At the HISS level, the As_Se defect (next to 1 Rh and 2 Sb) in a sheet of RhSbSe₄ (substitution level 1/24) (remark: doubtful) shows a M_tot per cell of 1 μ_B. At the DFT (PBEsol) level, the Zn_Hf defect in rock-salt HfN (substitution level 1/16) (remark: doubtful) shows an energy of substitution of 3.7 eV. At the r2SCAN meta-GGA level, the (10-10) surface of D019 Fe3Ge (P63/mmc) (13.1 Å film) shows a magnetic moment per atom of 1.8 μB/atom. At the PBEsol+DMFT level, a ScNb₂B₆(101̄0) slab (P6/mmm, no. 191) (4.6 Å thin film) shows a theoretical band gap E_g of 0.0 eV. At the MS-PBEl level, V₃Se₂S₂ (Cm, no. 8) (remark: doubtful: it includes the strain energy of another functional's geometry) shows a ΔH_f of -0.9 eV per atom. At the vdW-DF2 level, the Ru_Zn defect in stannite-type Cu₂ZnSiTe₄ (substitution level 1/5) (remark: doubtful: it includes the strain energy of another functional's geometry) shows an energy of substitution of 2.0 eV. At the PBEsol+D3(BJ) level, Ba₈Te₄PS₁₅ (Cm, no. 8) shows a largest local spin magnetic moment μ_spin of 0.499 μ_B. At the PET-MAD-S 1.6+D3(BJ) (machine-learned potential) level, In₂Ga₂BAs₅ (I4̄m2, no. 119) shows a B_0 of 71 GPa. At the BEEF-vdW level, V3Cr2 (I4/mmm) shows a ΔH_f of -0.1 eV per atom. At the r2SCAN meta-GGA level, Ta₃TiMo₂Pt₂ (I4mm, no. 107) shows a D_calc of 14.83 g/cc, an avg. NN distance r_NN of 2.758 Å, an a-axis lattice constant of 4.602 Å, a c lattice constant of 12.40 Å, a mean interatomic distance between titanium and its 14 nearest neighbouring atoms of 2.954 Å and a mean interatomic distance between tantalum and its 14 nearest neighbouring atoms of 2.959 Å. At the HSE06 hybrid DFT level, the As_Nb⁰ defect in AsNbO₄ (Pc, no. 7) (cell size N_atoms = 24) shows a theoretical largest spacing between adjacent energy levels near the Fermi level of 3.049 eV and a theoretical ε(lowest unoccupied) − ε(highest occupied) of 3.049 eV. According to r2SCAN meta-GGA, the Ag_In defect in monoclinic In₂Ge₂O₇ (substitution level 1/6) has a theoretical largest spacing between adjacent energy levels near the Fermi level of 1.573 eV and a theoretical ε(lowest unoccupied) − ε(highest occupied) of 0.643 eV. As measured, undoped In2Ge2O7 (C2/m) has a band gap of 4.43 eV.